When potassium hexafluorophosphate [R3̄, No. 148] is calculated with AFQMC on cohesion (against r²SCAN), the correction by AFQMC to the cohesive energy is -0.04 eV per atom.
We ran AFQMC on cohesion (against r²SCAN) on MgTeO₄ [P2/c, No. 13] and found that its correction by AFQMC to the cohesive energy is -0.05 eV per atom.
When matlockite-type lead fluorobromide is calculated with AFQMC on cohesion (against r²SCAN), the correction by AFQMC to the cohesive energy is 0.16 eV per atom.
We ran AFQMC on cohesion (against r²SCAN) on cubic perovskite AgZnF₃ and found that its correction by AFQMC to the cohesive energy is -0.03 eV per atom.
When Na3AlF6 [Immm] is calculated with AFQMC on cohesion (against r²SCAN), the correction by AFQMC to the cohesive energy is 0.03 eV per atom.
When MgCN2 [R-3m] is calculated with AFQMC on cohesion (against r²SCAN), the correction by AFQMC to the cohesive energy is -0.08 eV per atom.
When beryllium phosphide [P4₂/nmc, No. 137] is calculated with AFQMC on cohesion (against r²SCAN), the correction by AFQMC to the cohesive energy is -0.09 eV per atom.
We ran AFQMC on cohesion (against r²SCAN) on Li2BeSiO4 [I-4] and found that its correction by AFQMC to the cohesive energy is 0.01 eV per atom.